DFT results

1. wurtzite InN (P63mc), (11-20) surface, 9.0 Å film: B3LYP ionization energy 6.05 eV
2. chalcopyrite AgGaS2 (I-42d), (110) surface, 10.2 Å film: r2SCAN ionization energy 6.19 eV
3. CdSiN₂(112̄0) surface (R3m, #160), 9.4 Å film: WC ionization energy 4.91 eV
4. Cd2ZnSSe2 (I-4m2), (100) surface, 8.4 Å film: r2SCAN ionization energy 5.99 eV
5. NbOI2 (C2), sheet, 3 layers: optB86b-vdW ionization energy 5.36 eV
6. ScAlPAs(100) surface (Pmn2₁, #31), 8.2 Å film: r2SCAN (remark: doubtful: the cells may differ in a second way, such as a distortion that only some of them made, so their differences needn't come from the stated change) ionization energy 4.77 eV
7. CuTaS₃(001) surface (Pnma, #62), 17.5 Å film: AM05 ionization energy 5.44 eV
8. cubic Ag2O (Pn-3m), (111) surface, 5.4 Å film: LDA ionization energy 5.79 eV
9. SnBiSbS₄, neutral missing sulfur atom (next to 3 Bi) in a sheet, 28-atom cell: PBE0@PBE (remark: doubtful) ionization energy 5.70 eV
10. Mo2TeS3 (Cm), sheet, 1 layer: LDA (remark: doubtful) ionization energy 5.13 eV
11. Ga₂TeSe (P6₃mc, #186), nanosheet, 1 layer: PBE+D3(BJ) (remark: doubtful) ionization energy 5.08 eV
12. Al₄C₂Si, thin (112̄0)-oriented layer, about 7 Å thick (on the ordered crystal's own axes), with Ge for the outermost Si: PBE ionization energy 4.17 eV
13. Pb2SeS (P4/mmm), (110) surface, 12.2 Å film: PBE ionization energy 4.47 eV
14. orthorhombic MgGeN2 (Pna21), (010) surface, 10.0 Å film: PBE ionization energy 5.46 eV
15. Al3PAs2 (P3m1), (11-20) surface, 6.0 Å film: HSEsol ionization energy 5.91 eV
16. InTeI (P2₁/c, #14), nanosheet, 1 layer: r2SCAN+D3(BJ) ionization energy 6.40 eV